First-principles data

Ta2PdGa3 (P6_3/mmc) / r²SCAN / mean Bader charge on tantalum atoms 0.73 e / mean Bader charge on palladium atoms -1.07 e / mean Bader charge on gallium atoms -0.13 e
Ti5VMn4 (P4/mmm) / r²SCAN / mean Bader charge on titanium atoms 0.99 e / mean Bader charge on vanadium atoms -0.60 e / mean Bader charge on manganese atoms -1.08 e